Simulation summary

r²SCAN gives In2Ti5N3 in R-3m a bulk modulus B of 166 GPa.

r²SCAN predicts that ordered In0.5Al0.5S in I4/mcm, #140 has a bulk modulus B of 41 GPa.

r²SCAN predicts that SnGa2SrO6 in R-3, #148 has a bulk modulus B of 114 GPa.

r²SCAN gives Rh2CoFe5 in I4/mmm, #139 a bulk modulus B of 207 GPa.

r2SCAN+U predicts that VFeF6 in R-3, #148 has a bulk modulus B of 30 GPa.

r²SCAN predicts that BiPd9Zr2 in P4/mmm, #123 has a bulk modulus B of 165 GPa.

r2SCAN+U predicts that Sc3MnO7 in P21, #4 has a bulk modulus B of 185 GPa.

r²SCAN gives Zr2ON2 in P1 a bulk modulus B of 211 GPa.

r2SCAN+U+rVV10 gives VCsBr3 in P63/mmc, #194 a bulk modulus B of 20 GPa.

r2SCAN+rVV10 gives C7H8N2O3S in P-1 a bulk modulus B of 18 GPa.

r²SCAN gives HgBeS2 in Cm a bulk modulus B of 74 GPa.

r²SCAN predicts that ZnY2Ge2 in C2/m, #12 has a bulk modulus B of 83 GPa.